Calculated properties

According to DFT-r2SCAN, BaCuScS₃ (Cmcm) has a mass density of 4.42 g/cc, an energy relative to the most stable decomposition products of -67 meV atom⁻¹ and an atomization energy per atom of 5.02 eV per atom.

At the DFT-r2SCAN level, BaPd₂SnAs (P2₁/m) shows a ΔEf of -0.8 eV per atom.